[r2SCAN+rVV10] Ge-doped tetragonal Hf0.5Zr0.5O2 (P42/nmc) with 6.25% of the cation sites substituted, lattice-matched to the polar phase's (111) plane under +2% biaxial strain, own minimum-energy orientation, cation disorder from a single Hf15Zr15Ge2O64 SQS (remark: this method missed its lab check; the tetragonal cell is distorted, and is tetragonal only on average): energy relative to the polar Pca21 film = -8.1 meV per formula unit
[r2SCAN] polar orthorhombic ZrO2 (space group 29) with cation-site Gd at 6.25% and compensating O vacancies on 1.56% of the O sublattice, lattice-matched to the polar phase's (001) plane under +2% biaxial strain, own minimum-energy orientation, cation disorder from a single Zr30Gd2O63 SQS (remark: not checked against measurements): energy relative to the polar Pca21 film = -14.0 meV per formula unit
[LDA] polar orthorhombic HfO2 (space group 29) with cation-site Ba at 3.12% and compensating O vacancies on 1.56% of the O sublattice, lattice-matched to the polar phase's (111) plane under -2% biaxial strain, own minimum-energy orientation, cation disorder from a single Hf31BaO63 SQS (remark: not checked against measurements): energy relative to the polar Pca21 film = 0.0 meV per formula unit
[LDA] polar orthorhombic Hf0.5Zr0.5O2 (space group 29) with cation-site Sc at 6.25% and compensating O vacancies on 1.56% of the O sublattice, lattice-matched to the polar phase's (111) plane under -2% biaxial strain, own minimum-energy orientation, cation disorder from a single Hf15Zr15Sc2O63 SQS (remark: not checked against measurements): energy relative to the polar Pca21 film = -1.0 meV per formula unit
[LDA] ZrO2 in the tetragonal P42/nmc structure with Mg replacing 3.12% of the cations, charge-balanced by vacancies on 1.56% of the O sites, lattice-matched to the polar phase's (111) plane under -2% biaxial strain, own minimum-energy orientation, cation disorder from a single Zr31MgO63 SQS (remark: the same calculation in r2SCAN+rVV10 missed its lab check): energy relative to the polar Pca21 film = -21.3 meV per formula unit
[HSE06 on r2SCAN+rVV10 geometries] non-polar orthorhombic (Pbcn) HfO2 with Ce on 6.25% of the cation sites, clamped to the polar phase's (111) plane at +3% biaxial strain, in its own lowest orientation, one quasi-random Hf30Ce2O64 cell (remark: not checked against measurements): energy relative to the polar Pca21 film = -20.2 meV per formula unit
[r2SCAN+rVV10] antipolar orthorhombic (Pbca) ZrO2 doped with 6.25 cat.% Si, lattice-matched to the polar phase's (111) plane under 0% biaxial strain, own minimum-energy orientation, cation disorder from a single Zr30Si2O64 SQS (remark: not checked against measurements): energy relative to the polar Pca21 film = 26.8 meV per formula unit
[LDA] monoclinic (P21/c) ZrO2 with Ge on 6.25% of the cation sites, clamped to the polar phase's (111) plane at -1% biaxial strain, in its own lowest orientation, one quasi-random Zr30Ge2O64 cell (remark: not checked against measurements; the monoclinic phase is strongly distorted): energy relative to the polar Pca21 film = 8.3 meV per formula unit
[PBEsol] Ti-doped tetragonal ZrO2 (P42/nmc) with 6.25% of the cation sites substituted, lattice-matched to the polar phase's (111) plane under +2% biaxial strain, own minimum-energy orientation, cation disorder from a single Zr30Ti2O64 SQS (remark: the same calculation in r2SCAN+rVV10 missed its lab check): energy relative to the polar Pca21 film = 5.0 meV per formula unit
[PBEsol] polar orthorhombic Hf0.5Zr0.5O2 (space group 29) with cation-site Ca at 3.12% and compensating O vacancies on 1.56% of the O sublattice, lattice-matched to the polar phase's (001) plane under +2% biaxial strain, own minimum-energy orientation, cation disorder from a single Zr16Hf15CaO63 SQS (remark: not checked against measurements): energy relative to the polar Pca21 film = -14.1 meV per formula unit
[r2SCAN] ZrO2 in the tetragonal P42/nmc structure with Sr replacing 3.12% of the cations, charge-balanced by vacancies on 1.56% of the O sites, lattice-matched to the polar phase's (001) plane under 0% biaxial strain, own minimum-energy orientation, cation disorder from a single Zr31SrO63 SQS (remark: the same calculation in r2SCAN+rVV10 missed its lab check; the tetragonal cell has distorted in this method): energy relative to the polar Pca21 film = 24.4 meV per formula unit
[r2SCAN] polar orthorhombic Hf0.5Zr0.5O2 (space group 29) with cation-site La at 6.25% and compensating O vacancies on 1.56% of the O sublattice, lattice-matched to the polar phase's (111) plane under -2% biaxial strain, own minimum-energy orientation, cation disorder from a single Hf15Zr15La2O63 SQS (remark: not checked against measurements): energy relative to the polar Pca21 film = 0.0 meV per formula unit
[HSE06 on r2SCAN+rVV10 geometries] monoclinic P21/c Hf0.5Zr0.5O2 with 6.25% cation-site Y doping and 1.56% of O sites vacant for charge compensation, lattice-matched to the polar phase's (111) plane under +2% biaxial strain, own minimum-energy orientation, cation disorder from a single Hf15Zr15Y2O63 SQS (remark: not checked against measurements): energy relative to the polar Pca21 film = 1.8 meV per formula unit
[LDA] antipolar orthorhombic (Pbca) ZrO2 doped with 6.25 cat.% Ce, lattice-matched to the polar phase's (001) plane under 0% biaxial strain, own minimum-energy orientation, cation disorder from a single Zr30Ce2O64 SQS (remark: not checked against measurements): energy relative to the polar Pca21 film = -8.6 meV per formula unit
[LDA] polar orthorhombic (Pca21) HfO2 with Ca on 3.12% of the cation sites and compensating vacancies on 1.56% of the O sites, clamped to the polar phase's (111) plane at -2% biaxial strain, in its own lowest orientation, one quasi-random Hf31CaO63 cell (remark: not checked against measurements): energy relative to the polar Pca21 film = 0.0 meV per formula unit
[LDA] Y-doped antipolar orthorhombic Pbca ZrO2 with 6.25% Y on the cation sites and 1.56% charge-compensating O vacancies on the O sites, lattice-matched to the polar phase's (001) plane under +3% biaxial strain, own minimum-energy orientation, cation disorder from a single Zr30Y2O63 SQS (remark: not checked against measurements): energy relative to the polar Pca21 film = -27.4 meV per formula unit